{"compound": "Pd2Zn", "space_group": "Pnma", "method": "r2SCAN", "compression modulus [GPa]": 166}
{"compound": "Zr2Se2S", "space_group": "C2/m", "method": "r2SCAN+rVV10", "compression modulus [GPa]": 81}
{"compound": "TiGe2", "space_group": "P6222", "method": "r2SCAN", "compression modulus [GPa]": 125}
{"compound": "ZnAl10O16", "space_group": "R3m", "method": "r2SCAN+rVV10", "compression modulus [GPa]": 215}
{"compound": "Tl5Te3", "space_group": "I4/mcm", "method": "r2SCAN+rVV10", "compression modulus [GPa]": 32}
{"compound": "Y2OS2", "space_group": "P21/c", "method": "r2SCAN+D4", "compression modulus [GPa]": 99}
{"compound": "Mg2BN2Br", "space_group": "C2/c", "method": "r2SCAN+rVV10", "compression modulus [GPa]": 75}
{"compound": "NdGa", "space_group": "Cmcm", "method": "r2SCAN+rVV10", "compression modulus [GPa]": 61}